Computed values

triclinic Sn4TiO10 (P-1, triclinic), (012) slab
functional: r2SCAN meta-GGA
surface energy: 1.34 J/m²